methylated a-SiO₂ representing SiOCH, with surface densities of 2.8 nm⁻² for Si-CH₃ and 1.4 nm⁻² for OH, reaction OH* + CF3C2H4SH → C3H4F3S* + H2O, 1.45 nm² surface unit cell, gas-phase pressure of 10 Pa by transition-state theory on optB88-vdW//r2SCAN+rVV10 (remark: not checked against measurements; one patch of a glass that a learned potential made; the slab may have a lower form) → Arrhenius activation energy of the gaseous product's desorption step, 250 °C 0.28 eV, log10 of the rate coefficient for desorption of the gaseous product in s⁻¹ at 250 °C 11.7